thermal ALD of TiSi2 on Si/Ti-terminated C54-TiSi2(131) (axes a < b < c) from TiF4, then SiH2I2 (doses: 10 Pa for 2 s then 100 Pa for 10 s, with 5 s purges) was studied in a mean-field microkinetic model on r²SCAN+rVV10//rev-vdW-DF2 (worse than guessing on published processes) (remark: this model missed its lab check; some by-products' volatility is assumed; no growth of TiSi2; that may be false, as this functional puts deposition too far uphill), where its net number of Si atoms deposited per unit area per cycle at 100 °C equals 0.00 atoms/nm², its net number of Ti atoms deposited per unit area per cycle at 100 °C equals 0.00 atoms/nm², its net number of Si atoms deposited per unit area per cycle at 200 °C equals 0.00 atoms/nm², its net number of Ti atoms deposited per unit area per cycle at 200 °C equals 0.00 atoms/nm², its net number of Si atoms deposited per unit area per cycle at 300 °C equals 0.00 atoms/nm² and its net number of Ti atoms deposited per unit area per cycle at 300 °C equals 0.00 atoms/nm².